Relaxed structures from a DFT study of these cases:
- Al on Zn's site with added H near the interface of amorphous Al2O3 on ZnO(11-20)
- Al on Zn's site near the interface of amorphous Al2O3 on ZnO(11-20)

They can include metastable forms and reference structures, such as a clean host or a free molecule. Learned potentials proposed many of the starting structures, and made any amorphous part.

A periodic cell (Al51O139Zn63, charge +1), relaxed in r2SCAN:
253
Lattice="11.2082 0 0 0 10.4233 0 0 0 24.4161" pbc="T T T"
Zn 7.528 2.701 0.258
O 3.94 7.164 0.524
O 9.658 1.736 0.595
Zn 3.823 5.163 0.629
O 7.556 10.055 0.61
Zn 9.548 10.203 0.601
O 7.544 4.606 0.719
Zn 1.853 2.619 0.794
O 1.861 4.625 0.766
Zn 1.99 7.918 0.782
Zn 7.628 7.938 0.831
O 1.995 9.817 0.82
Zn 3.741 0.077 0.944
O 3.774 2.084 0.858
Zn 9.299 5.252 0.943
O 9.463 7.285 0.851
O 6.709 2.084 2.205
Zn 6.722 0.131 2.314
Zn 10.33 2.524 2.257
O 4.718 4.652 2.304
Zn 6.627 5.206 2.263
Zn 4.817 7.808 2.262
O 1.024 1.969 2.393
Zn 4.871 2.686 2.406
O 10.399 4.521 2.38
O 1.118 7.181 2.44
O 6.672 7.204 2.366
Zn 10.474 7.817 2.438
O 4.869 9.797 2.354
O 10.376 9.773 2.359
Zn 1.024 10.405 2.358
Zn 1.026 5.228 2.476
O 9.458 1.962 3.933
Zn 7.6 2.624 3.86
O 7.573 4.596 3.932
O 3.902 7.209 3.92
O 7.602 9.79 3.917
O 3.894 1.967 3.963
Zn 2.016 2.571 3.974
O 2.014 4.551 4.016
Zn 3.861 5.232 3.966
Zn 9.447 5.168 3.997
O 9.478 7.149 4.007
Zn 2.037 7.84 4.028
Zn 7.614 7.805 3.971
O 2.021 9.809 3.996
Zn 3.897 10.405 3.965
Zn 9.467 10.409 3.97
O 6.697 1.958 5.524
Zn 10.407 2.562 5.541
O 1.071 1.947 5.593
Zn 4.836 2.595 5.566
O 10.415 4.54 5.6
O 4.806 4.574 5.577
Zn 1.067 5.178 5.618
Zn 6.681 5.19 5.555
O 1.089 7.157 5.628
O 6.695 7.168 5.604
Zn 4.835 7.79 5.553
Zn 10.423 7.779 5.602
O 4.839 9.768 5.581
O 10.405 9.759 5.598
Zn 1.059 10.394 5.593
Zn 6.708 10.403 5.552
Zn 7.638 2.547 7.141
Zn 3.87 10.396 7.141
O 3.893 1.945 7.185
O 9.502 1.911 7.183
Zn 2.026 2.581 7.173
O 7.625 4.527 7.162
O 2.025 4.553 7.23
Zn 9.495 5.146 7.228
Zn 3.892 5.173 7.206
O 9.502 7.128 7.228
O 3.912 7.158 7.198
Zn 2.035 7.763 7.229
Zn 7.638 7.763 7.213
O 2.024 9.739 7.197
O 7.624 9.742 7.182
Zn 9.503 10.355 7.246
O 1.131 1.912 8.813
O 6.713 1.882 8.777
Zn 4.869 2.529 8.776
Zn 10.457 2.519 8.777
O 4.823 4.491 8.827
O 10.453 4.496 8.837
Zn 6.688 5.152 8.759
Zn 10.453 7.741 8.818
Zn 4.845 7.766 8.807
O 4.752 9.799 8.839
Zn 6.722 10.327 8.817
Zn 1.121 10.362 8.812
Zn 1.102 5.144 8.858
O 1.126 7.135 8.886
O 6.701 7.135 8.859
O 10.485 9.72 8.866
O 7.652 4.478 10.317
O 3.971 1.718 10.409
O 9.536 1.815 10.386
Zn 2.122 2.543 10.36
Zn 7.684 2.501 10.353
O 3.951 7.082 10.419
O 9.544 7.062 10.423
Zn 2.113 7.736 10.445
O 7.698 9.665 10.366
O 2.249 9.762 10.378
Al 3.962 10.331 10.365
O 2.049 4.507 10.47
Zn 3.926 5.118 10.457
Zn 9.522 5.072 10.481
Zn 7.671 7.705 10.472
Zn 9.554 10.245 10.541
O 4.965 9.656 11.61
Zn 10.548 2.378 11.932
O 1.231 1.787 11.985
O 6.787 1.81 12.038
Zn 6.796 5.059 12.001
Zn 4.888 2.392 12.135
O 10.534 4.346 12.065
O 4.906 4.436 12.082
Zn 10.457 7.613 12.07
Zn 4.872 7.778 12.063
Zn 1.222 10.216 12.122
Zn 6.745 10.197 12.083
Zn 1.141 5.144 12.19
O 6.722 7.044 12.241
O 1.236 7.192 12.212
O 10.55 9.599 12.186
O 8.032 4.113 13.112
O 9.233 6.506 13.197
O 8.06 9.267 13.186
O 2.688 9.427 13.214
O 2.478 4.207 13.301
O 9.338 1.522 13.402
O 3.603 1.648 13.411
Al 7.778 2.429 13.411
Al 2.068 2.492 13.431
O 3.78 6.773 13.381
Al 9.677 4.821 13.642
Al 4.024 5.011 13.591
Al 7.856 7.552 13.562
Al 2.323 7.754 13.564
Al 9.609 9.948 13.897
Al 3.755 0.061 14.179
O 0.24 5.531 14.343
O 0.64 2.863 14.359
O 5.416 10.079 14.441
O 11.163 0.273 14.593
O 6.815 1.99 14.804
Al 10.431 1.961 14.832
O 9.986 8.35 14.81
O 4.909 4.178 14.852
O 9.551 3.689 15.062
Al 11.176 7.059 15.149
O 1.407 8.114 15.089
O 7.535 7.355 15.318
Al 6.774 0.254 15.356
Al 1.294 4.317 15.371
O 8.56 10.374 15.5
O 2.615 0.279 15.639
O 2.763 5.534 15.673
Al 1.025 9.838 15.698
Al 6.187 3.219 15.934
O 2.458 3.011 16.029
O 6.867 4.873 16.243
Al 3.796 4.132 16.288
O 4.975 7.711 16.317
Al 9 7.832 16.251
Al 6.33 6.552 16.414
O 10.156 1.814 16.59
O 10.311 6.679 16.629
Al 9.939 3.567 16.796
Al 3.191 1.549 16.929
O 4.709 2.641 16.905
O 0.311 4.389 16.882
O 6.338 0.068 17.05
Al 3.447 6.727 16.974
Al 9.462 0.191 17.083
O 11.145 9.751 17.191
O 7.312 2.762 17.335
O 4.536 5.354 17.484
Al 5.035 9.119 17.643
O 1.736 6.799 17.723
O 8.747 8.81 17.676
O 3.928 0.058 17.861
Al 7.419 4.596 17.919
Al 0.17 5.911 17.993
O 7.206 6.606 17.992
Al 7.027 1.273 18.213
O 9.185 4.453 18.158
O 3.884 7.881 18.408
O 2.141 1.575 18.462
O 8.678 0.748 18.609
O 2.788 4.139 18.913
Al 7.612 8.104 18.871
Al 11.114 9.034 18.856
Al 1.323 3.049 19.126
Al 4.505 4.515 19.075
O 10.691 7.311 19.125
O 6.158 9.112 19.141
Al 2.837 0.125 19.228
O 6.262 4.178 19.234
Al 2.365 7.637 19.151
O 1.641 9.23 19.308
O 10.86 2.391 19.353
O 0.391 4.753 19.413
Al 9.969 3.957 19.752
O 6.289 1.483 19.904
Al 9.685 1.266 20.088
O 10.392 9.954 20.184
O 8.646 2.782 20.313
Al 6.972 3.14 20.523
O 2.186 6.637 20.501
O 8.164 7.739 20.497
Al 5.742 10.264 20.452
Al 2.324 4.8 20.701
Al 9.807 6.966 20.652
O 3.934 10.299 20.669
O 4.194 4.737 20.817
O 1.751 3.038 20.899
O 9.481 5.237 20.915
O 6.881 4.384 21.813
O 11.04 7.652 21.772
O 6.653 9.658 21.842
O 1.388 0.152 22.028
O 10.142 1.17 21.971
Al 10.88 9.917 21.958
Al 5.293 5.083 22.133
Al 7.108 7.789 22.12
Al 1.643 1.957 22.226
O 5.464 6.845 22.152
Al 1.608 7.101 22.155
O 1.827 5.277 22.387
Al 3.146 10.11 22.352
Al 8.654 4.942 22.512
O 2.94 8.272 22.545
O 3.303 1.573 22.733
O 8.484 6.794 22.786
O 8.786 3.3 23.116
Al 10.114 2.257 23.378
Al 4.583 7.921 23.417
O 10.159 9.226 23.45
O 0.671 2.743 23.521
O 4.631 4.171 23.525
O 6.127 1.574 23.64
O 10.298 5.325 23.608
Al 10.219 7.368 23.565
O 4.52 9.809 23.589
Al 6.365 10.164 23.616
Al 4.555 2.393 23.685
Al 0.84 5.101 23.794
O 6.396 8.25 23.813
O 0.87 6.999 23.926

A periodic cell (Al50O139Zn64), relaxed in r2SCAN:
253
Lattice="11.2082 0 0 0 10.4233 0 0 0 24.4161" pbc="T T T"
Zn 7.531 2.708 0.263
O 3.941 7.171 0.522
O 9.662 1.741 0.595
Zn 3.825 5.171 0.631
O 7.559 10.064 0.6
Zn 9.551 10.208 0.599
O 7.543 4.621 0.704
Zn 1.859 2.628 0.794
O 1.863 4.633 0.766
Zn 1.993 7.928 0.784
Zn 7.631 7.949 0.832
O 1.991 9.829 0.803
Zn 3.737 0.085 0.94
O 3.778 2.091 0.852
Zn 9.297 5.263 0.948
O 9.467 7.294 0.85
O 6.718 2.095 2.188
Zn 6.724 0.141 2.309
Zn 10.336 2.532 2.258
O 4.723 4.66 2.298
Zn 6.632 5.216 2.26
Zn 4.822 7.817 2.267
O 4.873 9.806 2.337
O 10.378 9.78 2.349
O 1.028 1.976 2.387
Zn 4.878 2.695 2.402
O 10.401 4.53 2.375
O 1.122 7.19 2.435
O 6.677 7.213 2.361
Zn 10.477 7.826 2.443
Zn 1.026 10.412 2.352
Zn 1.027 5.239 2.479
O 3.898 1.974 3.945
O 9.461 1.968 3.923
Zn 7.603 2.63 3.857
O 7.575 4.602 3.921
O 3.905 7.213 3.913
O 7.605 9.796 3.9
Zn 2.022 2.579 3.974
O 2.018 4.558 4.008
Zn 3.866 5.238 3.967
Zn 9.448 5.175 4.001
O 9.479 7.155 4.002
Zn 2.042 7.845 4.032
Zn 7.614 7.813 3.977
O 2.022 9.813 3.976
Zn 3.897 10.412 3.958
Zn 9.469 10.415 3.967
O 6.7 1.957 5.502
Zn 10.415 2.566 5.537
O 4.836 9.769 5.55
Zn 6.702 10.399 5.548
O 1.076 1.949 5.577
Zn 4.837 2.589 5.566
O 10.42 4.544 5.59
O 4.809 4.569 5.562
Zn 1.074 5.182 5.622
Zn 6.68 5.193 5.554
O 1.091 7.159 5.619
O 6.694 7.169 5.597
Zn 4.831 7.796 5.565
Zn 10.425 7.782 5.607
O 10.415 9.761 5.575
Zn 1.071 10.396 5.589
Zn 7.635 2.541 7.132
O 7.628 4.52 7.146
O 3.9 1.936 7.167
O 9.502 1.913 7.162
Zn 2.036 2.563 7.174
O 2.027 4.538 7.217
Zn 9.494 5.144 7.225
Zn 3.894 5.167 7.203
O 3.908 7.143 7.185
O 9.498 7.123 7.216
Zn 2.04 7.768 7.234
Zn 7.631 7.766 7.221
O 2.028 9.742 7.178
O 7.637 9.739 7.15
Zn 3.894 10.378 7.164
Zn 9.5 10.356 7.225
O 4.836 9.73 8.742
O 1.116 1.912 8.794
O 6.723 1.878 8.757
Zn 4.867 2.522 8.78
Zn 10.448 2.51 8.769
O 4.832 4.502 8.806
O 10.445 4.487 8.828
Zn 1.098 5.133 8.848
Zn 6.694 5.138 8.757
Zn 10.453 7.738 8.815
Zn 4.842 7.764 8.819
O 10.457 9.712 8.831
Zn 6.711 10.313 8.803
Zn 1.107 10.354 8.803
O 1.114 7.111 8.859
O 6.713 7.112 8.854
Zn 2.112 2.549 10.347
Zn 7.676 2.484 10.344
O 7.659 4.463 10.314
O 7.718 9.652 10.343
O 9.534 1.807 10.378
O 3.962 1.913 10.41
Zn 3.923 5.093 10.449
O 3.943 7.06 10.421
O 9.546 7.054 10.422
Zn 2.105 7.729 10.433
O 2.04 9.693 10.382
Zn 3.918 10.331 10.416
O 2.027 4.526 10.469
Zn 9.525 5.066 10.478
Zn 7.664 7.695 10.471
Zn 9.567 10.235 10.525
O 5 9.632 11.803
Zn 10.537 2.374 11.925
O 1.212 1.796 11.979
O 6.796 1.813 12.034
Zn 6.797 5.045 11.996
Zn 6.775 10.188 12.046
Zn 4.878 2.382 12.104
O 10.528 4.342 12.07
O 4.91 4.451 12.089
Zn 10.458 7.614 12.065
Zn 4.873 7.764 12.066
Zn 1.192 10.211 12.096
Zn 1.142 5.141 12.185
O 6.741 7.02 12.239
O 1.219 7.173 12.226
O 10.51 9.597 12.2
O 8.03 4.113 13.127
O 9.245 6.51 13.217
O 8.045 9.267 13.214
O 2.638 9.435 13.229
O 2.473 4.207 13.318
O 9.333 1.525 13.411
O 3.603 1.653 13.418
Al 7.771 2.426 13.41
Al 2.065 2.487 13.412
O 3.769 6.768 13.395
Al 9.677 4.819 13.645
Al 4.027 5.009 13.586
Al 7.853 7.547 13.562
Al 2.314 7.754 13.558
Al 9.6 9.947 13.896
Al 3.753 0.051 14.151
O 0.652 2.851 14.373
O 0.236 5.517 14.356
O 11.148 0.271 14.602
O 5.366 10.073 14.584
O 6.819 1.987 14.812
Al 10.433 1.96 14.834
O 9.992 8.356 14.821
O 4.908 4.183 14.862
O 9.556 3.688 15.068
Al 11.171 7.052 15.142
O 1.405 8.1 15.1
O 7.544 7.351 15.328
Al 6.769 0.255 15.384
Al 1.301 4.311 15.371
O 8.556 10.369 15.519
O 2.6 0.283 15.64
O 2.76 5.531 15.693
Al 1.025 9.832 15.685
Al 6.184 3.218 15.934
O 2.456 3.016 16.058
O 6.87 4.869 16.249
Al 3.797 4.132 16.294
O 4.986 7.697 16.33
Al 9.007 7.844 16.252
Al 6.341 6.548 16.416
O 10.157 1.817 16.596
O 10.311 6.679 16.634
Al 9.943 3.57 16.796
Al 3.189 1.542 16.916
O 4.713 2.641 16.913
O 0.315 4.387 16.892
Al 3.449 6.724 16.976
O 6.362 0.068 17.089
Al 9.469 0.196 17.085
O 11.146 9.751 17.195
O 7.315 2.764 17.343
O 4.535 5.35 17.499
Al 5.041 9.122 17.631
O 1.736 6.796 17.733
O 8.752 8.803 17.692
O 3.934 0.059 17.858
Al 7.42 4.592 17.923
Al 0.172 5.911 17.989
O 7.205 6.593 18.005
Al 7.041 1.28 18.226
O 9.187 4.45 18.165
O 3.879 7.892 18.405
O 2.146 1.573 18.467
O 8.692 0.75 18.618
O 2.787 4.139 18.925
Al 7.609 8.095 18.875
Al 11.111 9.034 18.854
Al 1.327 3.047 19.123
Al 4.506 4.507 19.078
O 10.694 7.311 19.13
Al 2.841 0.12 19.22
O 6.264 4.173 19.244
Al 2.365 7.639 19.151
O 6.152 9.094 19.152
O 1.639 9.231 19.315
O 10.864 2.393 19.361
O 0.393 4.757 19.42
Al 9.973 3.958 19.755
O 6.297 1.48 19.916
Al 9.692 1.267 20.091
O 10.396 9.953 20.19
O 8.65 2.783 20.321
Al 5.743 10.258 20.448
Al 6.977 3.138 20.532
O 2.192 6.641 20.504
O 8.166 7.737 20.502
Al 2.322 4.802 20.699
Al 9.81 6.965 20.651
O 3.936 10.299 20.668
O 4.195 4.737 20.822
O 1.748 3.04 20.903
O 9.481 5.238 20.921
O 6.883 4.386 21.819
O 11.041 7.648 21.775
O 6.656 9.658 21.842
O 1.39 0.154 22.033
O 10.146 1.173 21.975
Al 10.883 9.921 21.959
Al 5.295 5.087 22.133
Al 7.111 7.791 22.122
Al 1.645 1.958 22.226
O 5.466 6.848 22.153
Al 1.611 7.103 22.155
Al 3.149 10.113 22.349
O 1.826 5.28 22.388
Al 8.653 4.946 22.519
O 2.942 8.275 22.544
O 3.306 1.577 22.729
O 8.483 6.797 22.793
O 8.79 3.302 23.118
Al 10.118 2.261 23.38
Al 4.585 7.926 23.417
O 10.16 9.229 23.447
O 0.674 2.744 23.522
O 4.632 4.176 23.526
O 6.128 1.58 23.63
O 10.301 5.329 23.611
Al 10.221 7.372 23.565
O 4.523 9.814 23.583
Al 6.366 10.169 23.611
Al 4.557 2.399 23.681
Al 0.842 5.11 23.797
O 6.397 8.254 23.814
O 0.874 7.005 23.927

A periodic cell (Al50HO139Zn64, charge +1), relaxed in r2SCAN:
254
Lattice="11.2082 0 0 0 10.4233 0 0 0 24.4161" pbc="T T T"
Zn 7.505 2.725 0.231
O 3.932 7.183 0.513
O 9.684 1.751 0.592
Zn 3.812 5.184 0.601
O 7.559 10.072 0.573
Zn 9.551 10.22 0.576
O 7.54 4.622 0.709
O 3.774 2.102 0.848
Zn 1.855 2.634 0.787
O 1.857 4.634 0.754
O 9.462 7.292 0.84
Zn 1.978 7.931 0.753
Zn 7.63 7.942 0.791
O 1.991 9.83 0.811
Zn 3.736 0.093 0.914
Zn 9.3 5.259 0.926
O 6.714 2.119 2.207
Zn 6.616 5.235 2.232
Zn 4.813 7.837 2.235
Zn 1.018 0.002 2.34
Zn 6.72 0.167 2.258
Zn 10.336 2.546 2.251
O 4.713 4.68 2.282
O 6.67 7.23 2.346
O 4.872 9.828 2.333
O 10.371 9.794 2.341
O 1.03 1.989 2.394
Zn 4.87 2.714 2.386
O 10.394 4.54 2.376
O 1.117 7.203 2.431
Zn 10.477 7.838 2.413
Zn 1.022 5.252 2.451
Zn 3.877 0.028 3.923
Zn 9.485 0.032 3.946
O 9.466 2.007 3.946
Zn 7.609 2.664 3.854
O 7.567 4.639 3.927
Zn 3.839 5.258 3.932
O 3.903 7.233 3.897
Zn 7.638 7.852 3.917
O 7.62 9.831 3.86
O 3.904 2.01 3.955
Zn 2.018 2.597 3.978
O 2.003 4.576 4.001
Zn 9.453 5.193 3.986
O 9.482 7.172 3.993
Zn 2.035 7.865 4.015
O 2.016 9.834 3.977
Zn 6.598 5.381 5.416
Zn 6.64 10.352 5.437
O 6.709 1.97 5.521
O 4.812 4.616 5.548
Zn 4.782 7.841 5.544
Zn 1.097 0.009 5.591
O 1.091 1.983 5.609
Zn 4.84 2.632 5.566
Zn 10.431 2.599 5.551
O 10.413 4.58 5.603
Zn 1.088 5.199 5.619
O 1.103 7.178 5.624
O 6.694 7.321 5.59
Zn 10.449 7.802 5.57
O 4.79 9.811 5.55
O 10.438 9.78 5.55
H 7.578 3.855 6.97
O 7.622 4.809 7.107
Zn 3.876 0.002 7.176
Zn 7.667 1.763 7.167
O 9.572 1.894 7.197
O 3.921 1.978 7.175
Zn 2.039 2.582 7.228
O 2.026 4.559 7.225
Zn 3.88 5.195 7.189
Zn 9.614 5.265 7.243
O 3.901 7.171 7.172
O 9.502 7.229 7.22
Zn 2.027 7.798 7.249
Zn 7.642 7.884 7.218
O 2.016 9.777 7.206
O 7.644 9.924 7.158
Zn 9.641 10.289 7.243
O 6.725 1.874 8.826
Zn 10.479 2.531 8.832
Zn 4.877 2.575 8.784
O 10.447 4.513 8.83
O 4.846 4.556 8.792
Zn 6.664 5.247 8.847
O 6.731 7.21 8.846
Zn 4.822 7.774 8.799
O 4.814 9.744 8.761
O 1.151 1.947 8.871
Zn 1.121 5.133 8.881
O 1.133 7.117 8.875
Zn 10.483 7.752 8.86
O 10.472 9.723 8.892
Zn 6.668 10.275 8.915
Zn 1.121 10.393 8.854
O 7.67 4.488 10.301
O 9.589 1.831 10.444
O 3.988 1.939 10.396
Zn 7.734 2.507 10.393
Zn 3.905 5.124 10.442
O 3.951 7.102 10.418
O 9.556 7.052 10.428
O 2.041 9.701 10.414
O 7.709 9.671 10.403
Zn 3.876 10.383 10.382
Zn 2.113 2.537 10.51
O 2.041 4.526 10.49
Zn 9.551 5.064 10.52
Zn 2.082 7.738 10.485
Zn 7.702 7.71 10.509
Zn 9.58 10.26 10.597
O 4.926 9.719 11.895
O 6.801 1.817 12.036
Zn 10.651 2.352 12.031
Zn 6.816 5.069 12.011
Zn 4.899 2.48 12.075
O 10.538 4.33 12.078
O 4.919 4.501 12.062
Zn 10.468 7.59 12.1
Zn 4.872 7.734 12.055
Zn 6.806 10.211 12.13
O 1.32 1.768 12.152
Zn 1.164 5.078 12.24
O 1.225 7.137 12.241
O 6.726 7.05 12.228
O 10.538 9.572 12.214
Zn 1.203 10.224 12.175
O 8.03 4.106 13.107
O 9.215 6.481 13.185
O 8.1 9.224 13.169
O 2.682 9.385 13.204
O 9.317 1.516 13.412
O 3.749 1.589 13.374
Al 7.771 2.428 13.427
O 2.492 4.15 13.361
O 3.767 6.763 13.393
Al 4.165 10.305 13.498
Al 4.023 5.007 13.573
Al 7.854 7.534 13.583
Al 2.301 7.737 13.59
Al 9.671 4.806 13.654
Al 2.2 2.387 13.78
Al 9.6 9.914 13.918
O 0.573 2.868 14.355
O 0.211 5.533 14.355
O 5.588 9.967 14.4
O 11.111 0.245 14.608
Al 10.401 1.933 14.85
O 6.796 1.994 14.815
O 4.927 4.215 14.844
O 9.938 8.308 14.842
O 9.516 3.693 15.087
O 1.374 8.108 15.098
Al 11.157 7.057 15.174
Al 1.271 4.332 15.319
O 7.507 7.308 15.326
Al 6.8 0.263 15.379
O 8.561 10.378 15.505
O 2.445 0.363 15.7
O 2.726 5.538 15.706
Al 1.003 9.85 15.718
O 2.524 2.976 15.752
Al 6.169 3.216 15.947
Al 3.786 4.149 16.247
O 6.873 4.853 16.251
O 4.96 7.715 16.314
Al 8.961 7.769 16.281
Al 6.283 6.516 16.427
O 10.139 1.804 16.61
O 10.296 6.631 16.649
Al 9.96 3.559 16.798
Al 3.174 1.5 16.852
O 4.658 2.681 16.922
O 0.36 4.345 16.896
Al 3.429 6.743 16.974
O 6.328 0.074 17.055
Al 9.449 0.169 17.089
O 11.1 9.727 17.21
O 7.285 2.746 17.352
O 4.553 5.377 17.453
Al 5.02 9.122 17.619
O 1.721 6.82 17.731
O 8.704 8.792 17.671
O 3.932 0.066 17.851
Al 7.425 4.579 17.916
Al 0.177 5.907 17.997
O 7.199 6.588 17.993
Al 7.018 1.259 18.223
O 9.192 4.436 18.158
O 2.144 1.61 18.416
O 3.876 7.89 18.407
O 8.668 0.731 18.62
O 2.771 4.167 18.854
Al 7.582 8.092 18.869
Al 11.105 9.038 18.867
Al 4.498 4.503 19.029
Al 1.316 3.058 19.092
O 10.682 7.315 19.128
Al 2.358 7.665 19.149
O 6.137 9.108 19.136
Al 2.825 0.157 19.193
O 6.255 4.18 19.228
O 1.632 9.258 19.312
O 10.857 2.394 19.364
O 0.388 4.761 19.426
Al 9.962 3.954 19.755
O 6.276 1.482 19.909
Al 9.674 1.267 20.083
O 10.382 9.956 20.2
O 8.634 2.782 20.316
Al 5.716 10.264 20.436
Al 6.957 3.138 20.512
O 2.176 6.656 20.492
O 8.145 7.734 20.497
Al 9.793 6.964 20.64
Al 2.305 4.818 20.658
O 3.911 10.319 20.655
O 4.177 4.74 20.775
O 1.768 3.044 20.864
O 9.46 5.237 20.911
O 6.861 4.385 21.805
O 11.021 7.625 21.775
O 6.635 9.662 21.828
O 1.373 0.178 22.036
O 10.133 1.189 21.979
Al 10.872 9.945 21.962
Al 5.268 5.092 22.095
O 5.444 6.853 22.137
Al 1.594 7.097 22.146
Al 7.092 7.791 22.106
Al 1.639 1.986 22.204
Al 3.128 10.125 22.332
O 1.822 5.275 22.363
Al 8.624 4.948 22.5
O 2.918 8.285 22.54
O 3.289 1.591 22.729
O 8.457 6.794 22.795
O 8.765 3.309 23.119
Al 10.11 2.284 23.372
Al 4.566 7.934 23.397
O 10.164 9.226 23.443
O 0.666 2.801 23.497
O 4.616 4.188 23.503
Al 10.219 7.362 23.548
O 6.113 1.587 23.636
O 10.288 5.323 23.596
O 4.507 9.824 23.568
Al 6.352 10.174 23.59
Al 4.543 2.413 23.668
Al 0.831 5.068 23.763
O 6.376 8.261 23.802
O 0.866 6.985 23.919
